Within DFT (r2SCAN), a neutral missing Pb atom (VPb) in PbSnS₂ [Amm2, no. 38] (24-atom host supercell, chemical potentials taken from the elemental phases) is found to have an E_f of 2.07 eV.

Within DFT (PBEsol), a neutral missing Si atom (VSi) (site 2 of 3) in TaSiC₂ [P3m1, no. 156] (36-atom host supercell, chemical potentials taken from the elemental phases) is found to have an E_f of 6.12 eV.

A neutral Zn vacancy in Mg3Zn2O5 [I4/mmm] (50-atom cell, from the pure elements) was studied in WC (remark: doubtful: it includes the strain energy of another functional's geometry), where its E_f equals 5.01 eV.

A neutral Si interstitial (Siᵢ) in ordered Ge₀.₅Si₂.₅N₄ [Pm, no. 6] (28-atom host supercell, chemical potentials taken from the elemental phases) was studied in DFT (PBE), where its E_f equals 5.35 eV.

A neutral Cu-on-Ga antisite (CuGa) in CuGaAl [F4̄3m, no. 216] (24-atom host supercell, chemical potentials taken from the elemental phases) was studied in DFT (r2SCAN), where its E_f equals 0.58 eV.

A neutral O interstitial (Oᵢ) in Ba₂NbTiO₆ [P4/mmm, no. 123] (30-atom host supercell, chemical potentials taken from the elemental phases) was studied in vdW-DF-cx (remark: doubtful: it includes the strain energy of another functional's geometry), where its E_f equals -0.63 eV.

A neutral missing Ti atom (VTi) in TiTaWN₃ [P3m1, no. 156] (24-atom host supercell, chemical potentials taken from the elemental phases) was studied in DFT (PBEsol), where its E_f equals 3.28 eV.

Within TPSS, a neutral Ge vacancy in rutile GeO2 [P42/mnm] (24-atom cell, Ge-rich) (remark: doubtful: it includes the strain energy of another functional's geometry) is found to have an E_f of 11.61 eV.

A neutral Zn-on-Te antisite (ZnTe) (site 4 of 4) in Cd₂Zn₃SeTe₄ [Cm, no. 8] (30-atom host supercell, chemical potentials taken from the elemental phases) was studied in DFT (PBEsol) (remark: doubtful), where its E_f equals 3.48 eV.

Within DFT (PBE), a neutral Al vacancy (site 2 of 2) in Al2BAs3 [P3m1] (24-atom cell, from the pure elements) is found to have an E_f of 2.97 eV.

A neutral In-on-Ag antisite (InAg) in phi-AgIn₂ [I4/mcm, no. 140] (24-atom host supercell, Ag-rich regime) was studied in DFT (PBE), where its E_f equals 0.44 eV.

A neutral missing S atom (VS) (site 2 of 6) in WMo₃S₆Se₂ [Cm, no. 8] (24-atom host supercell, chemical potentials taken from the elemental phases) was studied in SCAN (remark: doubtful: it includes the strain energy of another functional's geometry), where its E_f equals 3.32 eV.

A neutral Al-on-P antisite (AlP) (next to 3 Al and 1 Ga) in Ga₃Al₂P₄As [Imm2, no. 44] (30-atom host supercell, chemical potentials taken from the elemental phases) was studied in MACE-MPA-0+D3(BJ) (machine-learned potential), where its E_f equals 2.98 eV.

The neutral C interstitial (Cᵢ) in fcc Cu (27-atom host supercell, chemical potentials taken from the elemental phases) was studied in DFT (LDA), where its E_f equals 2.89 eV.

A neutral missing Si atom (VSi) in ordered Si₀.₅Ge₀.₅O₂ [P4̄m2, no. 115] (24-atom host supercell, chemical potentials taken from the elemental phases) was studied in SevenNet-0 (machine-learned potential) (remark: doubtful: it includes the strain energy of another functional's geometry), where its E_f equals 13.42 eV.

A neutral missing Se atom (VSe) (site 1 of 4) in ordered GaSe₀.₅S₀.₅ [P3m1, no. 156] (48-atom host supercell, chemical potentials taken from the elemental phases) was studied in DFT (LDA) (remark: doubtful: it includes the strain energy of another functional's geometry), where its E_f equals 2.81 eV.

Within RPBE, a neutral missing Nb atom (VNb) (site 1 of 3) in TaNbCN [Pm, no. 6] (24-atom host supercell, chemical potentials taken from the elemental phases) (remark: doubtful: it includes the strain energy of another functional's geometry) is found to have an E_f of 0.48 eV.

A neutral missing Al atom (VAl) in B2 CoAl (32-atom host supercell, Al-rich regime) was studied in PET-MAD-S 1.6 (machine-learned potential), where its E_f equals 3.33 eV.

Within DFT (PBEsol), a neutral missing Pt atom (VPt) in Cr3Si-type Nb₃Pt (32-atom host supercell, Nb-rich regime) is found to have an E_f of 3.18 eV.

A neutral missing N atom (VN) (next to 4 Al and 2 Ga) in ordered Al₀.₇₅Ga₀.₂₅N [Pm3̄m, no. 221] (32-atom host supercell, chemical potentials taken from the elemental phases) was studied in DFT (PBE) (remark: doubtful: it includes the strain energy of another functional's geometry), where its E_f equals 4.35 eV.

A neutral N interstitial in WTaN2 [P-6m2] (36-atom cell, from the pure elements) was studied in DFT (r2SCAN), where its E_f equals 3.41 eV.

A neutral missing Si atom (VSi) in SiGe₅ [I4̄m2, no. 119] (30-atom host supercell, Ge-rich regime) was studied in DFT (PBE) (remark: doubtful: it includes the strain energy of another functional's geometry), where its E_f equals 2.10 eV.

Within PET-MAD-S 1.6 (machine-learned potential), a neutral Li vacancy in LiPtIn2 [Fm-3m] (32-atom cell, from the pure elements) is found to have an E_f of 0.33 eV.

A neutral missing Ni atom (VNi) in C15 ScNi₂ (24-atom host supercell, Ni-rich regime) was studied in PET-OMat-S (machine-learned potential), where its E_f equals 2.10 eV.

Within DFT (PBEsol), a neutral Mg-on-Na antisite (MgNa) in NaMgBO₃ [C2/c, no. 15] (36-atom host supercell, chemical potentials taken from the elemental phases) is found to have an E_f of 2.12 eV.

A neutral missing In atom (VIn) (3-fold site) in In₂CTe [R3m, no. 160] (-1% biaxial strain in the (0001) plane of the ordered structure, 28-atom supercell, referenced to the pure elements) was studied in PBE+D3(BJ) (remark: doubtful: it includes the strain energy of another functional's geometry), where its E_f equals 3.55 eV.

Within PET-OMat-S (machine-learned potential), a neutral C vacancy (site 3 of 3) in Hf2Ti4C3N3 [P1] (24-atom cell, from the pure elements) is found to have an E_f of 1.25 eV.

Within DFT (r2SCAN), a neutral Se interstitial (Seᵢ) in ordered ZnSe₀.₅Te₀.₅ [R3m, no. 160] (in-plane biaxial strain of +0.5%, (0001) orientation (pseudocubic {111}), 28-atom simulation cell, elemental phases as reference) (remark: doubtful: it includes the strain energy of another functional's geometry) is found to have an E_f of 1.86 eV.

A neutral Co-on-Ni antisite (CoNi) in Ta₂CoNiSi₂ [R3m, no. 160] (24-atom host supercell, chemical potentials taken from the elemental phases) was studied in PET-OMat-S (machine-learned potential), where its E_f equals -0.86 eV.

Within DFT (PBE), a neutral Cu-on-Zn antisite (CuZn) in Be₄CuZn [F4̄3m, no. 216] (48-atom host supercell, chemical potentials taken from the elemental phases) is found to have an E_f of -0.62 eV.

Within SevenNet-l3i5 (machine-learned potential), a neutral La vacancy in LaYCu2Sb4 [P4mm] (32-atom cell, from the pure elements) is found to have an E_f of 3.76 eV.

Within MACE-MPA-0 (machine-learned potential), a neutral missing Pb atom (VPb) in 2H-PbI₂ (-3% biaxial (0001) strain, 27-atom supercell, Pb-rich conditions) (remark: doubtful: it includes the strain energy of another functional's geometry) is found to have an E_f of 2.44 eV.